Simulation summary

Formula & Symmetry & System & Functional & Remark & Result \\
\hline
monoclinic hafnia & - & complex of Si incorporated on the Hf sublattice and Sr incorporated on the Hf sublattice, charge -1, spin 1/2, about C1 symmetry, nucleus: Sr with 7 O at 2.27 to 2.61 Å, part of the defect, 4.41 Å from the atom with the most spin & PBEsol on HSE06 geometries & this charge is never the stable one & atomic spin population (Voronoi partitioning) 0.006 electrons \\
HfSiO4 & I41/amd & Ti on Hf's site, charge +1, spin 1/2, about C1 symmetry, nucleus: Si with 4 O at 1.61 to 1.67 Å, 1.67 Å from the atom with the most spin & DD-PBE0 on HSE06 geometries & - & atomic spin population (Voronoi partitioning) -0.009 electrons \\
disilicon dinitride oxide & Cmc2₁ & complex of C incorporated on the N sublattice and N on the O site, charge -1, spin 1/2, about C1 symmetry, nucleus: Si with 3 N at 1.62 to 1.76 Å and 1 C at 1.82 Å, 1.82 Å from the atom with the most spin & PBEsol on HSE06 geometries & - & atomic spin population (Voronoi partitioning) 0.001 electrons \\
HZO & Pc & complex of F incorporated on the O sublattice and Si incorporated on the Hf sublattice, polar orthorhombic phase, Hf and Zr in alternate (001) planes, charge 0, spin 1/2, on the O site with 2 Hf and 1 Zr at a mean 2.11 Å, about C1 symmetry, nucleus: F with 1 Hf at 2.07 Å and 1 Zr at 2.19 Å, part of the defect, 2.64 Å from the atom with the most spin & HSE06 hybrid DFT & this charge is never the stable one & atomic spin population (Voronoi partitioning) 0.039 electrons; atomic s spin population ρ_s (PAW sphere) 0.002 electrons; p-projected spin magnetization within the atom's PAW sphere 0.011 electrons \\
corundum (aluminum oxide) & - & complex of F incorporated on the O sublattice and Hf incorporated on the Al sublattice, charge -1, spin 1/2, about C1 symmetry, nucleus: Hf with 5 O at 2.05 to 2.37 Å and 1 F at 2.11 Å, part of the defect and with the most spin & DD-PBE0 on HSE06 geometries & - & atomic spin population (Voronoi partitioning) 0.514 electrons \\
β-silicon nitride & P6₃/m & complex of Al incorporated on the Si sublattice and Si on the N site, charge +1, spin 1/2, on the N site with 3 Si at a mean 1.73 Å, about C1 symmetry, nucleus: Si with 3 N at 1.71 to 1.73 Å and 1 Si at 2.21 Å, 2.21 Å from the atom with the most spin & PBEsol on HSE06 geometries & this charge is never the stable one & atomic spin population (Voronoi partitioning) 0.032 electrons \\
zinc-blende silicon carbide & - & Fe incorporated on the Si sublattice, 3C polytype, charge 0, spin 2, about C3v symmetry, nucleus: Si with 4 C at 1.88 to 1.90 Å, 3.09 Å from the atom with the most spin, mean of 3 alike & r²SCAN on HSE06 geometries & may be spin-contaminated & atomic spin population (Voronoi partitioning) 0.017 electrons \\
monoclinic zirconium dioxide & - & Tc incorporated on the Zr sublattice, charge -1, spin 1, about C1 symmetry, nucleus: Zr with 7 O at 2.06 to 2.28 Å, 3.34 Å from the atom with the most spin & r²SCAN on HSE06 geometries & - & atomic spin population (Voronoi partitioning) 0.005 electrons \\
zinc oxide & - & complex of Ag incorporated on the Zn sublattice and N incorporated on the O sublattice, charge 0, spin 1, about C1 symmetry, nucleus: Zn with 3 O at 1.95 to 1.98 Å and 1 N at 1.98 Å, 1.98 Å from the atom with the most spin & r²SCAN on HSE06 geometries & the ground state is unsure & atomic spin population (Voronoi partitioning) 0.035 electrons \\
silicon & - & complex of Au on a lattice site and Te on a lattice site, charge +1, spin 1, about C3v symmetry, nucleus: Si with 4 Si at 2.35 to 2.36 Å, 5.92 Å from the atom with the most spin, mean of 6 alike & PBEsol on HSE06 geometries & the ground state is unsure & atomic spin population (Voronoi partitioning) 0.034 electrons \\
zinc-blende InP & F-43m & interstitial H, charge 0, spin 1/2, about C3v symmetry, nucleus: P with 4 In at 2.55 to 2.56 Å, 6.49 Å from the atom with the most spin, mean of 3 alike & HSE06 hybrid DFT & this charge is never the stable one & atomic spin population (Voronoi partitioning) 0.016 electrons; atomic s spin population ρ_s (PAW sphere) 0.002 electrons; p-projected spin magnetization within the atom's PAW sphere 0.007 electrons \\
diamond (carbon) & - & Mn on a lattice site, charge 0, spin 1/2, about D2d symmetry, nucleus: Mn with 12 C at 1.76 to 2.57 Å, part of the defect and with the most spin & DD-PBE0 on HSE06 geometries & - & atomic spin population (Voronoi partitioning) 1.041 electrons \\
rutile tin dioxide & P4₂/mnm & Y incorporated on the Sn sublattice, charge +1, spin 1, about C2v symmetry, nucleus: Sn with 6 O at 2.00 to 2.16 Å, 2.16 Å from the atom with the most spin, mean of 2 alike & PBEsol on HSE06 geometries & not a gapped ground state in this method & atomic spin population (Voronoi partitioning) -0.006 electrons \\
beta-gallium(III) oxide & - & complex of F incorporated on the O sublattice and Li incorporated on the Ga sublattice, charge +1, spin 1, on the Ga site with 4 O at a mean 1.84 Å and the O site with 3 Ga at a mean 1.91 Å, about Cs symmetry, nucleus: Ga with 4 O at 1.83 to 1.86 Å, 3.27 Å from the atom with the most spin & DD-PBE0 on HSE06 geometries & - & atomic spin population (Voronoi partitioning) -0.004 electrons \\
germanium & - & S–vacancy pair, at the measured lattice, charge +1, spin 1/2, about Cs symmetry, nucleus: Ge with 3 Ge at 2.46 to 2.48 Å, with the most spin & PBEsol on HSE06 geometries & probably depends on the cell's size; sensitive to the k-mesh & atomic spin population (Voronoi partitioning) 0.203 electrons \\
zirconium silicate & I4₁/amd & complex of La incorporated on the Zr sublattice and La incorporated on the Zr sublattice, charge -1, spin 1/2, about Cs symmetry, nucleus: Si with 4 O at 1.60 to 1.62 Å, 1.62 Å from the atom with the most spin & HSE06 hybrid DFT & - & atomic spin population (Voronoi partitioning) -0.015 electrons; atomic s spin population ρ_s (PAW sphere) -0.003 electrons; p-projected spin magnetization within the atom's PAW sphere -0.008 electrons; d contribution to the site's PAW-sphere spin magnetisation -0.004 electrons \\